Simulation summary

At the hybrid DFT (HSE06) level, a free-standing 2D crystal of GeSSe (remark: doubtful) shows an E$_{vac}$ − E$_{VBM}$ of 6.51 eV.
At the revPBE+SOC level, a sheet of GeS (+0.75% uniaxial strain along a shortest lattice vector) shows an E$_{vac}$ − E$_{VBM}$ of 5.02 eV.
According to DFT-PBE, a free-standing 2D crystal of Zr$_3$S$_5$Te (remark: doubtful) has an E$_{vac}$ − E$_{VBM}$ of 5.16 eV.
According to PBEsol+D3(BJ), a free-standing 2D crystal of indium sulfide (InS) (uniaxially strained in-plane by -1.6%, normal to a shortest lattice vector) has an E$_{vac}$ − E$_{VBM}$ of 6.28 eV.
According to hybrid DFT (HSE06), a free-standing 2D crystal of indium iodide (InI) (uniaxial strain of +1% in the sheet plane, transverse to the shortest primitive vector, no Poisson relaxation) has an E$_{vac}$ − E$_{VBM}$ of 5.31 eV.
At the DFT (r2SCAN) level, a sheet of Al2SeS shows an E$_{vac}$ − E$_{VBM}$ of 6.18 eV.
At the PBE0@PBE level, a sheet of Bi2As2SeTe2S3 (remark: doubtful) shows an E$_{vac}$ − E$_{VBM}$ of 6.16 eV.
According to HSE06@PBE, a free-standing 2D crystal of Cd$_2$AsI (remark: doubtful) has an E$_{vac}$ − E$_{VBM}$ of 4.62 eV.
According to DFT-PBE, a sheet of MoO2 (+2% biaxial strain in its plane) has an E$_{vac}$ − E$_{VBM}$ of 6.49 eV.
According to HSE06@PBE, a free-standing 2D crystal of HfSn$_2$S$_5$Se (biaxial strain ε$_∥$ = -0.75%) (remark: doubtful) has an E$_{vac}$ − E$_{VBM}$ of 6.82 eV.
At the r²SCAN+rVV10 level, a free-standing 2D crystal of W$_2$MoS$_5$Se (remark: doubtful) shows an E$_{vac}$ − E$_{VBM}$ of 5.76 eV.
According to hybrid DFT (HSE06), a free-standing 2D crystal of lead sulfide (PbS) has an E$_{vac}$ − E$_{VBM}$ of 4.68 eV.
At the DFT (r2SCAN) level, a free-standing 2D crystal of zirconium telluride (ZrTe$_2$) (biaxial strain ε$_∥$ = +6%) shows an E$_{vac}$ − E$_{VBM}$ of 5.34 eV.
According to rSCAN, a free-standing 2D crystal of gold aluminum selenide (AuAlSe$_2$) (biaxial strain ε$_∥$ = +0.75%) (remark: doubtful) has an E$_{vac}$ − E$_{VBM}$ of 5.59 eV.
At the DFT-PBE level, a sheet of WSSe (+0.5% biaxial strain in its plane) shows an E$_{vac}$ − E$_{VBM}$ of 5.38 eV.
At the HSE06@PBE level, a free-standing 2D crystal of ZrPtS$_2$Se$_2$ (+4.5% uniaxial strain along the shortest lattice vector, other dimensions fixed) (remark: doubtful) shows an E$_{vac}$ − E$_{VBM}$ of 6.34 eV.